Calculated properties

YSc2Al2N5 in C2/m by DFT-PBEsol => volume per atom 10.8 Å^3/atom
CsRbV2N4 in F-43m by DFT-HSE06 => volume per atom 17.5 Å^3/atom
In₃Al₂P₂As₃ in Imm2 by DFT-HSE06 => volume per atom 25.0 Å^3/atom
Y₃FeAl₃Sn₂ in P6̄2m by DFT-r2SCAN => volume per atom 21.5 Å^3/atom